Simulation summary

We ran DFT (PBE) on MoSeTe (space group P-6m2) and found that its hole effective mass (harmonic mean over directions) is 0.797 m_0. When Cs₅LiS₆ (space group No. 38) is calculated with DFT (PBE) (remark: doubtful), the hole effective mass (harmonic mean over directions) is 2.674 m_0. We ran DFT (PBEsol) on Li₈PbO₆ (space group No. 148) (biaxial ε∥ = -3%, (112̄0) plane) (remark: doubtful) and found that its hole effective mass (harmonic mean over directions) is 1.358 m_0. When cubic SrHfO₃ is calculated with DFT (PBE) (remark: doubtful), the hole effective mass (harmonic mean over directions) is 1.293 m_0. We ran DFT (r2SCAN) on AlBP₂ (space group No. 156) (biaxial ε∥ = -2%, (0001) plane) and found that its hole effective mass (harmonic mean over directions) is 0.431 m_0, its strain energy per atom is 10.46 meV per atom and its average in-plane normal stress (+ tensile, − compressive) is -5.360 GPa. We ran r2SCAN+D3(BJ) on LiNbO3-type ZnGeO3 (space group R3c) and found that its hole effective mass (harmonic mean over directions) is 2.535 m_0. We ran DFT (PBE) on K₂TaNbO₆ (space group No. 99) ([100] axis strained uniaxially by -1.5%) (remark: doubtful) and found that its hole effective mass (harmonic mean over directions) is 1.553 m_0. We ran rev-vdW-DF2 on LaScO3 (space group P2/m) and found that its hole effective mass (harmonic mean over directions) is 1.587 m_0. When Sc₂InGaO₆ (space group No. 187) is calculated with DFT (PBEsol), the hole effective mass (harmonic mean over directions) is 1.194 m_0. When ordered Zr₀.₂₅Ti₀.₇₅O₂ (space group No. 8) (+3% (010) biaxial strain, out-of-plane dimension fixed) is calculated with vdW-DF-C09, the hole effective mass (harmonic mean over directions) is 2.189 m_0. When Bi₂FeAlO₆ (space group No. 148) (biaxial ε∥ = +2%, (0001) plane) is calculated with DFT (PBEsol) (remark: doubtful), the hole effective mass (harmonic mean over directions) is 2.342 m_0. When h-BN (space group P63/mmc) (+1.6% uniaxial strain along [11-20]) is calculated with SCAN (remark: doubtful), the hole effective mass (harmonic mean over directions) is 1.035 m_0.